At the PET-MAD-S 1.6+D3(BJ) (machine-learned potential) level, a sheet of ZrSn3Se8 (P-3m1) (1 layer) shows a cleavage energy of 0.31 J/m^2.
At the PET-OMat-S (machine-learned potential) level, P substituting for Si (site 3 of 4) in SnGe2Si2 (Cm) (1 in 12) shows a substitution energy E_sub of 0.25 eV.
According to LDA, a neutral vacancy on the zirconium sublattice in orthorhombic ZrMoS₄ (Pmma) (24-atom cell) has a N(E) within ~0.4 eV of E_F of 0.595 states/eV per atom.
At the PET-OMAD-S (machine-learned potential) level, a (101)-oriented tetragonal TlSe surface (I4/mcm) (7.8 Å film) shows a specific surface energy of 0.39 J/m^2.